Simulation summary

| formula | space group | case | theory | remark | result |
|---|---|---|---|---|---|
| AuNiBi2(10-10) surface | P-3m1 | film 11.3 angstroms in thickness | SevenNet-l3i5 (machine-learned potential) | - | surface energy 0.38 J/m^2 |
| CdSn3Se4 | R-3m | (10-10) surface, 4.8 Å film | r2SCAN+SOC | doubtful: it includes the strain energy of another functional's geometry | surface energy 0.21 J/m^2 |
| Zn2Au10Ga9Sb9 | Cm | dopant pair: middle | r2SCAN | - | minimum distance between the two zinc atoms 4.539 Å |
| SnSi5C4Ge2 | Pmm2 | - | r2SCAN | - | cell length a 3.394 Å; unit cell dimension b 3.424 Å; cell length c 14.77 Å |
| K4AgAuBr10 | P4mm | - | PBEsol | - | V/N 32.1 A^3/atom |
| NiHfAs2(100) surface | P4/nmm | film 3.8 angstroms in thickness | PBEsol | - | vacuum work function 5.24 eV |
| VCrIr6 | P-6m2 | neutral vanadium-on-Ir antisite (site 1 of 2), 24-atom simulation cell, with respect to the elemental phases | PBEsol | - | formation energy -0.21 eV |
| TaMn2Ga | P4/mmm | Sn(Ga) defect, on 1 of 8 sublattice sites | PBEsol | - | substitution energy 0.81 eV |
| LiBa2AgP2 | P-6m2 | - | HSE06 | - | calculated electronic band gap 1.13 eV |
| Hf2RhAu3 | P4mm | V(Au)× defect (next to 1 Au, 5 Hf and 4 Rh), 24-atom supercell | HSE06 | - | N(E) within ~0.4 eV of EF 0.339 states/eV per atom |
| MgScZr2C | P4/mmm | N substituting for C, 1 in 6 | BEEF-vdW | - | N(E) within ~0.4 eV of EF 0.677 states/eV per atom |
| Li3Al2GaO6 | Cm | - | PBEsol | - | isotropic shear modulus μ (Hill approximation) 43.44 GPa; modulus of elasticity (Hill average) 111.9 GPa; max. Γ phonon freq. (computed cell) 869.6 cm^-1; formation energy referenced to the R3m phases of LiAlO2 and LiGaO2 -2.357 meV/atom; νH 0.288; aggregate compressional wave velocity VP 6.723 km s⁻¹ |
| CuAg3O4 | Fmmm | - | HSE06 | doubtful: it relaxed to a cell whose proportions differ from the given one's by over 8% | V/N 14.2 A^3/atom |
| Mg3Y3Rh2Zn | P-62m | (10-10) surface, 6.4 Å film | HSE06 | - | calculated electronic band gap 0.00 eV |
| ZrMo4 | - | (100) film, about 7 Å thick ({210} on the underlying cubic axes), with Nb for the outermost Mo | optPBE-vdW | doubtful | N(E) within ~0.2 eV of EF 1.026 states/eV per atom |
| CaPbTi2O6 | Amm2 | Ti(Ca)× defect, 40-atom simulation cell, with respect to the elemental phases | OFR2 | doubtful: it includes the strain energy of another functional's geometry | formation energy 2.60 eV |
| PrVO3 | Pm-3m | - | HSE06 | - | total magnetic moment per atom 0.53 μB per atom |
| Zr3GeO8 | I-42m | - | HSE06 | - | calculated max. energy gap near EF 5.735 eV; calculated energy separation between the highest filled and lowest empty states 5.735 eV |
| β-PbO2 | P42/mnm | (001) surface, 8.5 Å film | PBEsol | - | vacuum work function 6.52 eV |
| YPt2Ge2 | Cmme | - | HSE06 | - | N(E) within ~0.4 eV of EF 0.424 states/eV per atom |
| InPbClI2 | Cmcm | two-dimensional (2D) nanosheet, 3-layer | PBEsol | - | electron affinity 3.36 eV |
| Mo3VSe7Te | Cm | sheet, 1 layer | r2SCAN+D3(BJ) | - | mean nearest-neighbour (NN) spacing 2.515 Å; thickness excluding van der Waals radii 3.521 Å; cell length a 6.674 Å; unit cell dimension b 11.56 Å |
| Sr2Cu2In2Se3S3 | Cm | - | PET-OMat-S (machine-learned potential) | - | V/N 22.8 A^3/atom |
| ScPd5Ag2 | I4/mmm | - | r2SCAN+D3(BJ) | - | ΔHf -0.49 eV per atom |
| Ru3CoAgAl5 | Cm | neutral Ru vacancy (next to 1 Ag, 7 Al, 2 Co and 4 Ru), 30-atom cell | r2SCAN | - | average outward relaxation of the first-neighbor shell around the defect -0.039 Å; maximum change in position of a host atom 0.317 Å |
| YTiNO2 | I212121 | V(Ti)× defect, 40-atom supercell | PBEsol | - | calculated max. energy gap near EF 0.860 eV; calculated energy separation between the highest filled and lowest empty states 0.324 eV |
| LaPdGeP(100) surface | P4/nmm | film 12.5 angstroms in thickness | PET-OMat-S (machine-learned potential) | - | surface energy 1.05 J/m^2 |
| Pd2BiTe3 | P-3m1 | Mo(Bi) defect, on 1 of 6 sublattice sites | LDA | - | N(E) within ~0.4 eV of EF 0.561 states/eV per atom |
| Pt4PdNi3Ge8 | Cm | Co(Ni) defect (site 3 of 3), on 1 of 6 sublattice sites | SOGGA | doubtful: it includes the strain energy of another functional's geometry | substitution energy -0.06 eV |
| Mg2Si | Fm-3m | S(Si) defect, on 1 of 16 sublattice sites | SCAN | doubtful | net μ_spin per cell 0.336 μ_B; maximum local spin moment 0.003 μ_B |
| Ca2PdAu3In2 | P3m1 | Na substituting for Ca (14-fold site), 1 in 8 | r2SCAN+SOC | doubtful: it includes the strain energy of another functional's geometry | substitution energy 1.52 eV |
| BaPd2Ge(10-10) surface | R-3m | film 12.6 angstroms in thickness | r2SCAN | - | mean nearest-neighbour (NN) spacing 2.693 Å; distance between the top and bottom atomic planes of the slab 11.26 Å; min. internuclear distance 2.453 Å |